## V₈PtMg₇O₁₆ (No. 2)
DFT-HSE06 results
maximum magnetic moment on an individual atom: 2.16 Bohr magnetons
volume magnetization μ_0M: 0.00 T
energy of the lowest non-ferromagnetic order relative to the ferromagnetic state: -218 meV per magnetic atom

## ReV₇Cu₈O₃₂ (No. 8)
r²SCAN+U+rVV10 results
remark: the magnetic order is undecided
maximum magnetic moment on an individual atom: 0.68 Bohr magnetons
volume magnetization μ_0M: 0.05 T
energy of the lowest non-ferromagnetic order relative to the ferromagnetic state: 0.0 meV per magnetic atom

## Y8OsSi7O28 (Cm)
r²SCAN0 results
maximum magnetic moment on an individual atom: 0.91 Bohr magnetons
volume magnetization μ_0M: 0.04 T

## lanthanum cuprate (No. 64)
DFT-r2SCAN results
maximum magnetic moment on an individual atom: 0.50 Bohr magnetons
volume magnetization μ_0M: 0.00 T
energy of the lowest non-ferromagnetic order relative to the ferromagnetic state: -96 meV per magnetic atom
observed: ordered moment = 0.5 μB (for Cu, approximate)

## Cr₃B₄ (No. 71)
DFT-r2SCAN results
maximum magnetic moment on an individual atom: 1.48 Bohr magnetons
volume magnetization μ_0M: 0.00 T
abs(P(E_F)): 0.00 %
energy of the lowest non-ferromagnetic order relative to the ferromagnetic state: -28 meV per magnetic atom

## GaPb₁₁Cs₁₂Br₂₄Cl₁₂ (No. 8)
HSEsol results
remark: the magnetic order is undecided
maximum magnetic moment on an individual atom: 0.28 Bohr magnetons
volume magnetization μ_0M: 0.01 T

## V₇RuCa₁₂O₃₂ (No. 1)
PBE0 results
remark: the magnetic order is undecided
maximum magnetic moment on an individual atom: 0.49 Bohr magnetons
volume magnetization μ_0M: 0.02 T

## VTi₇Pb₈O₂₄ (No. 221)
DFT-HSE06 results
maximum magnetic moment on an individual atom: 0.78 Bohr magnetons
volume magnetization μ_0M: 0.00 T